Simulation summary

| Compound | Symmetry | Functional | Photon energy hν at the 1 per micron onset of direct absorption [eV] | Calculated absorption onset energy minus bandgap [eV] | Photon energy hν at the 10 per micron onset of direct absorption [eV] | Absorption coefficient at 589 nm from direct transitions [per μm] | Photovoltaic efficiency limit of a 0.5 μm film from direct optical transitions [%] |
|---|---|---|---|---|---|---|---|
| monoclinic Rb6InP3S14 | C2/c, monoclinic | r2SCAN+rVV10 shifted to the HSE06 gap | 3.13 | 0.07 | 4.15 | 0.00 | 3.2 |
| monoclinic SrPb(OH)2Br2 | Cm, monoclinic | r2SCAN shifted to the HSE06 gap + spin-orbit coupling | 3.83 | 0.09 | 4.25 | 0.00 | 0.2 |